DFT results

At the DFT (r2SCAN) level, NbMnCo4 [F-43m] shows a net magnetic moment of 1.55 μB per atom.
At the DFT (r2SCAN) level, tetragonal Al5Mn2Ti [No. 139] shows a volume of 14.5 Å³ per atom.